When the Cl-vacancy pair (Cl(C)–V(Si)) in 4H-SiC [P63mc, No. 186] (4H polytype, charge +1, spin 1, on the hexagonal site of Si and the quasi-cubic site of C, about Cs symmetry) is calculated with PBEsol on HSE06 geometries, the combined contribution of all carbon atoms to the net spin magnetisation is 1.80 electrons, the combined contribution of all chlorine atoms to the net spin magnetisation is 0.03 electrons and the combined contribution of all silicon atoms to the net spin magnetisation is 0.17 electrons.

When the C-Cu pair (C(O)–Cu(i)) in α-quartz SiO2 (charge 0, spin 1/2, about C1 symmetry) is calculated with HSE06 hybrid DFT, the combined contribution of all carbon atoms to the net spin magnetisation is 0.71 electrons, the combined contribution of all copper atoms to the net spin magnetisation is 0.12 electrons, the combined contribution of all oxygen atoms to the net spin magnetisation is 0.10 electrons and the combined contribution of all silicon atoms to the net spin magnetisation is 0.06 electrons.